DFT results

formula & case & method & remark & result \\
\hline
Si(110) surface with all other sites capped by H & band of the Si-H stretch of SiH bonded to three Si (2 modes per cell) at the reacting site before the step SiH3Cl(g) → SiH3* + Cl* (at two bonded surface atoms (bare Si and bare Si)), supercell cross-section 1.3 nm² & r2SCAN+rVV10 & - & average interatomic distance in the bonds that stretch 1.495 Å; Cartesian force constant of the bonded pair projected onto the bond axis 15.8 eV/Å² \\
amorphous SiO$_{2}$ with 4.1 OH/nm² & band of the Si-O stretch of OH bonded to Si (mixed with the motion of the slab's own bonds; bend of OH bonded to Si; one mode per cell) at the reacting site after the step O-H* + O-SiCl3* → (O)2SiCl2* + HCl (earlier: SiCl4 binds at O-H and loses Cl as HCl), supercell cross-section 1.5 nm² & GGA-PBEsol & one small patch, and a learned potential made the glass; the product may have lower forms & average interatomic distance in the bonds that stretch 1.608 Å \\